Computed values

## amorphous In2O3, O atom (bonded to 3 In; 2.41 Å from the defect) at an O vacancy (charge 0; the missing O was bonded to 4 In; nearest metals In at 1.8 Å, In at 2.2 Å, In at 2.9 Å, In at 3.0 Å and In at 3.1 Å)
r²SCAN results
remark: such values missed their lab check; a learned potential made the glass; it may ionize in a larger cell; includes a lasting rearrangement of the glass
¹⁷O C_Q: 6.27 MHz
electric field gradient asymmetry parameter: 0.26

## amorphous form of InGaZnO4, O atom (bonded to 2 Ga and 1 Zn; 3.46 Å from the defect) at an O vacancy (charge 0; the missing O was bonded to 1 Ga and 2 Zn; nearest metals Zn at 1.6 Å, Ga at 1.7 Å, Zn at 1.8 Å, Zn at 2.7 Å and Zn at 3.3 Å)
HSE06 on r²SCAN geometries results
remark: such values missed their lab check; a learned potential made the glass
¹⁷O C_Q: 4.82 MHz

## amorphous InGaZnO_x (In/Ga/Zn molar ratio 2/1/1), O atom (bonded to 2 In and 1 Ga; 2.61 Å from the defect) at interstitial H (charge -1; as H on metal; nearest metals In at 1.8 Å, In at 1.9 Å, Ga at 2.8 Å, In at 3.4 Å and Ga at 3.5 Å)
HSE06 on r²SCAN geometries results
remark: such values missed their lab check; a learned potential made the glass; usually not the lowest form at this charge; the sign means little, as η is near 1
¹⁷O C_Q: 5.06 MHz

## amorphous InGaZnO_x (In/Ga/Zn molar ratio 1/3/6), O atom (bonded to 2 In, 1 Ga and 1 Zn at 1.87 to 2.19 Å), pristine, quenched model 3
r²SCAN with semicore states results
remark: such values missed their lab check; a learned potential made the glass
¹⁷O C_Q: -4.06 MHz

## amorphous InGaZnO_x (In/Ga/Zn molar ratio 1/1/4), O atom (bonded to 2 In, 1 Ga and 1 Zn; 3.72 Å from the defect) at interstitial H (charge +1; as a hydroxyl; nearest metals Zn at 2.3 Å, Ga at 2.5 Å, Zn at 2.5 Å, In at 2.6 Å and Zn at 2.9 Å)
r²SCAN results
remark: such values missed their lab check; a learned potential made the glass; includes a lasting rearrangement of the glass; the sign means little, as η is near 1
¹⁷O C_Q: -2.30 MHz
electric field gradient asymmetry parameter: 0.90

## amorphous InGaZnO_x (In/Ga/Zn molar ratio 1/3/2), O atom (bonded to 2 In, 1 Ga and 1 Zn; 2.57 Å from the defect) at interstitial H (charge -1; as a hydroxyl; nearest metals Ga at 2.4 Å, Zn at 2.5 Å, Zn at 2.5 Å, Zn at 2.7 Å and Ga at 2.7 Å)
r²SCAN results
remark: such values missed their lab check; a learned potential made the glass; metals trap two of the electrons, and in HSE06 such forms are almost never as stable as charge +1; includes a lasting rearrangement of the glass
¹⁷O C_Q: -4.17 MHz
electric field gradient asymmetry parameter: 0.51

## amorphous In-Zn oxide (In:Zn = 1:1), O atom (bonded to 1 In and 2 Zn at 1.92 to 2.05 Å), defect-free, quenched sample 2
r²SCAN results
remark: such values missed their lab check; a learned potential made the glass
¹⁷O C_Q: 5.77 MHz
electric field gradient asymmetry parameter: 0.09

## amorphous InGaZnO_x (In/Ga/Zn molar ratio 1/1/2), O atom (bonded to 2 In and 2 Zn; 2.88 Å from the defect) at interstitial H (charge +1; as a hydroxyl; nearest metals Zn at 2.4 Å, Zn at 2.6 Å, Zn at 2.9 Å, In at 2.9 Å and In at 3.4 Å)
r²SCAN results
remark: such values missed their lab check; a learned potential made the glass; the sign means little, as η is near 1
¹⁷O C_Q: -1.75 MHz
electric field gradient asymmetry parameter: 0.92

## amorphous InGaZnO_x (In/Ga/Zn molar ratio 3/1/2), O atom (bonded to 2 Ga and 1 Zn; 3.40 Å from the defect) at interstitial H (charge -1; as H on metal; nearest metals Zn at 1.8 Å, In at 1.9 Å, In at 2.8 Å, Zn at 3.1 Å and Ga at 3.3 Å)
r²SCAN results
remark: such values missed their lab check; a learned potential made the glass; usually not the lowest form at this charge
¹⁷O C_Q: 5.27 MHz
electric field gradient asymmetry parameter: 0.16

## amorphous InGaZnO_x (In/Ga/Zn molar ratio 4/2/3), O atom (bonded to 1 In and 2 Ga; 3.25 Å from the defect) at interstitial H (charge -1; as a hydroxyl; nearest metals Zn at 2.5 Å, In at 2.7 Å, In at 2.7 Å, In at 2.9 Å and Ga at 3.1 Å)
r²SCAN results
remark: such values missed their lab check; a learned potential made the glass; it may ionize in a larger cell; metals trap two of the electrons, and in HSE06 such forms are almost never as stable as charge +1
¹⁷O C_Q: 5.45 MHz
electric field gradient asymmetry parameter: 0.17

## a-InGaO (In:Ga = 1:1), O atom (bonded to 3 In and 1 Ga; 3.34 Å from the defect) at interstitial H (charge +1; as a hydroxyl; nearest metals Ga at 2.5 Å, Ga at 2.6 Å, In at 2.7 Å, In at 3.0 Å and In at 3.0 Å)
r²SCAN results
remark: such values missed their lab check; a learned potential made the glass
¹⁷O C_Q: 2.61 MHz
electric field gradient asymmetry parameter: 0.77

## amorphous InGaZnO_x (In/Ga/Zn molar ratio 5/1/3), O atom (bonded to 2 In and 2 Zn; 2.58 Å from the defect) at interstitial H (charge -1; as H on metal; nearest metals Zn at 1.6 Å, Zn at 1.7 Å, Zn at 2.9 Å, In at 2.9 Å and Ga at 3.0 Å)
r²SCAN results
remark: such values missed their lab check; a learned potential made the glass; usually not the lowest form at this charge
¹⁷O C_Q: -1.82 MHz
electric field gradient asymmetry parameter: 0.58

## amorphous InGaZnO_x (In/Ga/Zn molar ratio 3/1/1), O atom (bonded to 2 In and 1 Ga at 1.80 to 2.12 Å), pristine, quenched model 1
LAK on r²SCAN geometries results
remark: such values missed their lab check; a learned potential made the glass
¹⁷O C_Q: 4.78 MHz

## a-InGaO (In:Ga = 3:1), O atom (bonded to 3 In and 1 Ga; 3.35 Å from the defect) at an O vacancy holding one H (charge -1; as H on metal; the missing O was bonded to 2 In and 1 Ga; nearest metals In at 2.0 Å, In at 2.0 Å, In at 3.4 Å, In at 3.4 Å and In at 3.5 Å)
LAK on r²SCAN geometries results
remark: such values missed their lab check; a learned potential made the glass; metals trap two of the electrons, and in HSE06 such forms are almost never as stable as charge +1
¹⁷O C_Q: 1.69 MHz

## amorphous In-Zn oxide (In:Zn = 1:3), O atom (bonded to 1 In and 3 Zn; 3.36 Å from the defect) at interstitial H (charge +1; as a hydroxyl; nearest metals Zn at 2.5 Å, In at 2.6 Å, Zn at 2.6 Å, Zn at 2.6 Å and Zn at 2.6 Å)
HSE06 on r²SCAN geometries results
remark: such values missed their lab check; a learned potential made the glass
¹⁷O C_Q: -3.56 MHz

## amorphous InGaZnO_x (In/Ga/Zn molar ratio 4/1/1), O atom (bonded to 3 In at 2.05 to 2.18 Å), pristine, quenched model 3
r²SCAN results
remark: such values missed their lab check; a learned potential made the glass
¹⁷O C_Q: 3.44 MHz
electric field gradient asymmetry parameter: 0.54

## a-InGaO (In:Ga = 1:2), O atom (bonded to 3 In and 1 Ga; to 2 In and 1 Ga without the defect; 3.57 Å from the defect) at an O vacancy (charge +2; the missing O was bonded to 1 In and 2 Ga; nearest metals Ga at 1.8 Å, Ga at 2.2 Å, In at 2.7 Å, Ga at 3.5 Å and Ga at 3.5 Å)
r²SCAN results
remark: such values missed their lab check; a learned potential made the glass; includes a lasting rearrangement of the glass; the sign means little, as η is near 1
¹⁷O C_Q: 2.64 MHz
electric field gradient asymmetry parameter: 0.99

## amorphous InGaZnO_x (In/Ga/Zn molar ratio 2/2/1), O atom (bonded to 4 In; 3.25 Å from the defect) at interstitial H (charge -1; as a hydroxyl; nearest metals Ga at 2.3 Å, In at 2.7 Å, Ga at 2.9 Å, In at 2.9 Å and Ga at 2.9 Å)
LAK on r²SCAN geometries results
remark: such values missed their lab check; a learned potential made the glass; metals trap two of the electrons, and in HSE06 such forms are almost never as stable as charge +1
¹⁷O C_Q: 3.26 MHz